First-principles data

Within r²SCAN+rVV10, a Se atom (bonded to 3 Co of the surface) of reacted H2Se (split into Se (on Co) and 2 × H (on Co)) on bare Co(0001) (coverage 1.19 per nm²) (remark: other products may be lower) is found to have a minimum Se–Co bond distance to the substrate of 2.32 Å, a longest Se–Co(surf) bond length of 2.34 Å and a height z (z = 0 at the top heavy atom of the adsorbate-free surface) of 1.9 Å.